Calculated properties

HgGeSe [P3m1] | HSE06 | average DOS within approximately ±0.4 eV of the Fermi level: 0.158 states/eV per atom
CdZn2STe2 [C222], neutral Te monovacancy, 24-atom cell, from the pure elements | PBEsol | defect formation energy: 1.79 eV
HfTa3C2As2 [P3m1], substitutional Pb on the As site (next to 3 Hf and 3 Ta), 1 in 8 | r²SCAN | a-axis length: 3.347 angstrom | unit cell dimension c: 12.18 angstrom | ⟨dNN⟩ (dopant site, 6-fold coordination): 2.826 angstrom | ΔV/V (per-atom volumes): 1.770 %
Nb3Ge2 [P4/mbm], (100) face, 6.8 Å film | PBEsol | surface energy per unit area: 2.42 J/m2
Y2InSn2 [P4/mbm], (100) face, 15.4 Å film | PBEsol | surface energy per unit area: 0.89 J/m2
TiTa5Al2C4 [P-3m1], neutral C monovacancy (next to 3 Ta and 3 Ti), 48-atom cell, from the pure elements | r²SCAN (remark: doubtful) | defect formation energy: 2.13 eV
D019 Fe3Ga, substitutional Na on the Ga site, 1 in 6 | r²SCAN | a-axis length: 5.225 angstrom | unit cell dimension c: 4.235 angstrom | ⟨dNN⟩ (dopant site, 12-fold coordination): 2.676 angstrom | ΔV/V (per-atom volumes): 2.666 %
MoSi2C3 [P63mc], neutral C-on-Si antisite (site 1 of 2), 48-atom cell | HISS | average DOS within approximately ±0.4 eV of the Fermi level: 0.204 states/eV per atom
LaAgW2O8 [I-4] | PET-OMat-S (machine-learned potential) | mean atomic volume: 14.6 Å³/atom
RuPt4Pd3 [I4/mmm], neutral C interstitial, 32-atom cell, from the pure elements | PET-MAD-S 1.6 (machine-learned potential) | defect formation energy: 1.07 eV
Ni10AlGaAs2 [I4/mmm] | r²SCAN | formation energy per atom: -0.33 eV/atom
KIrF6 [R-3m] | mBEEF | magnetic moment per atom: 0.25 μ_B/atom